According to DFT-PBE, BaCaSn₂O₆ (P4/mmm) has a calculated smallest direct gap of 2.088 eV. According to DFT (LDA), SnGeSeTe (Pmn2₁) has a calculated smallest direct gap of 0.464 eV.